Calculated properties

Calculations on a free-standing (001) slab of antipolar orthorhombic (Pbca) Hf0.5Zr0.5O2 with 6 cation layers (hkl referred to a 10.0×5.2×5.1 Å cell, Hf/Zr alternating planes, clean surfaces, 2 Y substituting Hf and 1 O vacancy per 53 Å², dopants in cation layer 2) with LDA on r2SCAN+rVV10 geometries (remark: the same calculation in r2SCAN+rVV10 missed its lab check; includes a lasting rearrangement of the host; includes a rearrangement of a face with the dopants in the middle) yield an yttrium segregation energy with respect to the slab center (negative values favor segregation) of -0.607 eV per Y.